Au$_{2}$O$_{3}$ (space group Fdd2), [001] axis strained uniaxially by +0.8% by AM05 => hole conductivity effective mass (directional harmonic mean) 2.228 m₀, elastic strain energy 0.110 meV atom⁻¹, uniaxial normal stress (compression negative) 0.347 GPa
NaMnO$_{2}$ (space group P2/c), (010) in-plane biaxial strain of -2.4% by PBEsol (remark: doubtful) => hole conductivity effective mass (directional harmonic mean) 0.816 m₀
Na$_{3}$LiI$_{4}$ (space group P$\bar{4}$3m) by PBEsol (remark: doubtful) => hole conductivity effective mass (directional harmonic mean) 1.283 m₀
CdZnS$_{2}$ (space group P$\bar{4}$m2), under an applied pressure of 4.5 GPa by r2SCAN => hole conductivity effective mass (directional harmonic mean) 0.379 m₀
MgZn$_{2}$O$_{3}$ (space group P6$_{3}$mc), (10$\bar{1}$0) in-plane biaxial strain of +3% by PBE => hole conductivity effective mass (directional harmonic mean) 0.917 m₀, elastic strain energy 12.01 meV atom⁻¹, avg. in-plane stress (+ = tension) 5.314 GPa
ZnSn$_{3}$O$_{4}$ (space group I4mm), [001] axis strained uniaxially by -2% by r²SCAN+D3(BJ) (remark: doubtful) => hole conductivity effective mass (directional harmonic mean) 1.032 m₀
tetragonal SrTiO$_{3}$, biaxially strained by -3% in the (001) plane, cell otherwise fixed by GLLB-SC (remark: doubtful) => hole conductivity effective mass (directional harmonic mean) 1.869 m₀
TlAu$_{3}$O$_{2}$ (space group P$\bar{3}$m1) by PBE => hole conductivity effective mass (directional harmonic mean) 0.726 m₀, elastic tensor component C$_{11}$ 30.17 GPa, elastic tensor component C$_{12}$ 22.61 GPa, elastic tensor component C$_{13}$ 10.56 GPa, elastic tensor component C$_{33}$ 13.94 GPa
YB3O6 (space group Ibam), +2.4% biaxial strain in the (100) plane by r²SCAN+SOC => hole conductivity effective mass (directional harmonic mean) 2.110 m₀, elastic strain energy 13.71 meV atom⁻¹, avg. in-plane stress (+ = tension) 8.913 GPa
ScInAlN$_{3}$ (space group P3m1), uniaxially strained by +1.5% along [11$\bar{2}$0], zero transverse strain by r2SCAN => hole conductivity effective mass (directional harmonic mean) 0.810 m₀, elastic strain energy 3.075 meV atom⁻¹, uniaxial normal stress (compression negative) 5.979 GPa
Mg2Zn3O5 (space group Imm2), +1.5% biaxial strain in the (010) plane by r2SCAN (remark: doubtful) => hole conductivity effective mass (directional harmonic mean) 1.222 m₀
B1 RbI by LDA => hole conductivity effective mass (directional harmonic mean) 0.893 m₀
zinc-blende TiC (space group F$\bar{4}$3m) by PBEsol (remark: doubtful) => hole conductivity effective mass (directional harmonic mean) 0.831 m₀
InScZnO$_{4}$ (space group R3m), (11$\bar{2}$0) in-plane biaxial strain of -1.6% by PBEsol (remark: doubtful) => hole conductivity effective mass (directional harmonic mean) 2.045 m₀
Bi$_{2}$MnGeTe$_{5}$ (space group P3m1) by r2SCAN => hole conductivity effective mass (directional harmonic mean) 0.108 m₀, maximum site-projected spin moment 4.257 μ_B
Mg$_{3}$Zn$_{5}$S$_{7}$Se (space group P3m1) by PBEsol => hole conductivity effective mass (directional harmonic mean) 0.441 m₀
SnO (space group Pmn2$_{1}$) by LDA => hole conductivity effective mass (directional harmonic mean) 0.845 m₀
Y$_{3}$Al$_{2}$InN$_{6}$ (space group P31m) by PBEsol => hole conductivity effective mass (directional harmonic mean) 2.114 m₀, Hill shear modulus 43.85 GPa, Hill-averaged Young's modulus 118.6 GPa, elastic tensor component C$_{11}$ 200.8 GPa, elastic tensor component C$_{12}$ 98.59 GPa
Cs$_{2}$S$_{3}$ (space group Cmc2$_{1}$) by r2SCAN => hole conductivity effective mass (directional harmonic mean) 3.744 m₀
SnSi$_{7}$C$_{8}$ (space group R3m), (0001) in-plane biaxial strain of +1% by GFN1-xTB (tight binding) => hole conductivity effective mass (directional harmonic mean) 5.840 m₀
Ga$_{5}$PAs$_{4}$ (space group R3m) by TPSS => hole conductivity effective mass (directional harmonic mean) 0.120 m₀
Ba$_{2}$O$_{3}$ (space group I4$_{1}$md) by PBE+D3 (remark: doubtful) => hole conductivity effective mass (directional harmonic mean) 1.735 m₀
CsRbF$_{2}$ (space group P4/mmm) by PBE (remark: doubtful) => hole conductivity effective mass (directional harmonic mean) 1.793 m₀
Li$_{2}$ZnSnSe$_{4}$ (space group I$\bar{4}$) by GLLB-SC => hole conductivity effective mass (directional harmonic mean) 0.507 m₀
ordered Ba0.5Sr0.5HfO3 (space group P4/mmm), +2% (001) biaxial strain, out-of-plane dimension fixed by revTPSS (remark: doubtful) => hole conductivity effective mass (directional harmonic mean) 1.253 m₀
Sn$_{2}$S$_{3}$Se (space group Cm), under an applied pressure of 1.5 GPa by LDA => hole conductivity effective mass (directional harmonic mean) 0.865 m₀
CaF2 (space group Fm-3m) by PBEsol => hole conductivity effective mass (directional harmonic mean) 1.880 m₀
InGaAl2N4 (space group P3m1) by PBE => hole conductivity effective mass (directional harmonic mean) 0.626 m₀
In$_{3}$Ga$_{5}$TeSe$_{7}$ (space group Cm) by PBE+D3(BJ) => hole conductivity effective mass (directional harmonic mean) 0.159 m₀
GaS (space group R3m) by PBEsol+D3(BJ) => hole conductivity effective mass (directional harmonic mean) 0.342 m₀
K$_{2}$NaAlF$_{6}$ (space group Fm$\bar{3}$m) by PBE+D3(BJ) (remark: doubtful) => hole conductivity effective mass (directional harmonic mean) 3.563 m₀
Pb$_{2}$HfTiO$_{6}$ (space group P4mm), (110) in-plane biaxial strain of +1.6% by PBEsol => hole conductivity effective mass (directional harmonic mean) 0.505 m₀, elastic strain energy 4.144 meV atom⁻¹, avg. in-plane stress (+ = tension) 3.250 GPa